Computed values

r2SCAN meta-GGA run on Zn₂SnSiAs₃P (P1, #1) finished: formation energy = -0.3 eV atom⁻¹
DFT (PBEsol) run on In₂GaAlSb₃As (P1, #1) (remark: without LO-TO splitting) finished: highest-frequency Γ mode without LO–TO splitting = 325 cm⁻¹